crystal; space group; method; remark; result
monoclinic palladium diselenide; -; HSE06 with spin–orbit coupling; -; "undoped carriers of each sign (600 K) 2.2e+17 per cm³; undoped carriers of each sign (900 K) 4.1e+18 per cm³"
Bi2GeS4; R-3m, no. 166; r2SCAN with spin–orbit coupling; The undoped crystal's own electrons and holes change the coefficient by 10 μV/K or more up to 10¹⁸ per cm³ at 600 K and up to 10¹⁹ at 900 K, and the second set's often at heavier doping and lower temperature too. Those values hang on the gap, and on giving electrons and holes the same relaxation time. r2SCAN usually makes a gap too narrow. HSE06 gives these bands a gap of 0.73 eV; "undoped carriers of each sign (300 K) 1.2e+15 per cm³; undoped carriers of each sign (600 K) 5.7e+17 per cm³; undoped carriers of each sign (900 K) 6.5e+18 per cm³"
OsGe2; C2/m; r2SCAN with spin–orbit coupling; The undoped crystal's own electrons and holes change the coefficient by 10 μV/K or more up to 10²⁰ per cm³ at 300 K, up to 10²⁰ at 600 K and up to 10²¹ at 900 K, and the second set's often at heavier doping and lower temperature too. Those values hang on the overlap, and on giving electrons and holes the same relaxation time. HSE06 gives these bands a gap of 0.22 eV; "undoped carriers of each sign (300 K) 8.4e+19 per cm³; undoped carriers of each sign (600 K) 1.7e+20 per cm³; undoped carriers of each sign (900 K) 2.9e+20 per cm³"
Ir4YB4; P42/n, no. 86; r2SCAN with spin–orbit coupling; The undoped crystal's own electrons and holes change the coefficient by 10 μV/K or more up to 10²¹ per cm³ at 300 K, up to 10²¹ at 600 K and up to 10²¹ at 900 K, and the second set's often at heavier doping and lower temperature too. Those values hang on the overlap, and on giving electrons and holes the same relaxation time. r2SCAN can close a real gap. HSE06 gives these bands no gap; "undoped carriers of each sign (300 K) 3.4e+21 per cm³; undoped carriers of each sign (600 K) 3.4e+21 per cm³; undoped carriers of each sign (900 K) 3.4e+21 per cm³"